First-principles data

G-phase MnAl12, +1.5% uniaxial strain along [111]
functional: GGA-PBEsol
density of states within about 0.4 eV of the Fermi level: 0.305 states/eV per atom
energy relative to the unstrained cell: 1.948 meV/atom
uniaxial stress, positive in tension: 2.574 GPa

Ta2NbW2V4 (space group C2/m, #12), on the lattice of Ta2NbW2Mo4
functional: PBEsol+DMFT
largest lasting moment of a d shell in the paramagnet: 0.534 μB
largest instantaneous moment of a d shell: 1.948 μB
mass enhancement of the quasiparticles: 1.310

YNbCN (space group P-6m2, #187)
functional: PET-MAD-S 1.6 (machine-learned potential)
bulk modulus: 199 GPa

KAgPtF6 (space group P312, #149), -2% biaxial strain in the (0001) plane
functional: GGA-PBEsol
volume: 17.5 Å³ per atom